A 2D sheet of TiNb$_2$Se$_6$ was studied in vdW-DF-C09, where its DOS within ~0.4 eV of E$_F$ equals 0.566 states/eV per atom. Within TPSS, a neutral Ca-on-Ta antisite in Ca2LaTaN4 (Pmn21) (32-atom cell, from the pure elements) (remark: doubtful: it includes the strain energy of another functional's geometry) is found to have a defect formation energy of 7.28 eV. The (001) surface of Zr2IrP (P21/m) (7.1 Å film) was studied in r²SCAN+SOC, where its calculated energy gap equals 0.00 eV. A Cd-for-Sc substitution (Cd$_\text{Sc}$) in Rh$_3$ScY$_2$ (#123) (sublattice concentration 1/4) was studied in BEEF-vdW, where its DOS within ~0.4 eV of E$_F$ equals 0.465 states/eV per atom. Within DFT-HSE06, GaNbZr (100) (#129) (9.6 Å thick film) is found to have an electron work function of 3.68 eV. Sn$_6$PtSr$_2$ (#164) was studied in r²SCAN+SOC, where its DOS within ~0.2 eV of E$_F$ equals 0.423 states/eV per atom. Within PET-OMat-S (machine-learned potential), Co$_3$B (#62) is found to have an E$_f$ of -0.18 eV/atom. Within MS0, TaHf2S4Te2 (Cm) (remark: doubtful: it includes the strain energy of another functional's geometry) is found to have an E$_f$ of -1.03 eV/atom.